Calculated properties

Q: What does DFT (PBE) give for SrCaC2O6 (space group Pmc21, no. 26) ((001) plane strained biaxially by +1.5%) (remark: doubtful)?
A: The hole mass (harmonic mean over directions) is 4.014 m_e.